DFT results

PbMgTeO6 (P-31c) | DFT (r2SCAN) | shear modulus 81 GPa | tensile modulus 207 GPa
CLa2O5 (C2/c, #15) | SCAN | net magnetization 0.00 μ_B/atom